Calculated properties

Zn₄Cu₃Ag in R-3m, rhombohedral; optPBE-vdW; volume: 14 Å³/atom
Ba₄N₂HBr in R-3m, rhombohedral; HSE06; volume: 27 Å³/atom
Ti₂Co₆B in Fm-3m, cubic; r2SCAN (remark: doubtful); volume: 11 Å³/atom
Sr6RhGa2 in P-62m; r2SCAN; volume: 34 Å³/atom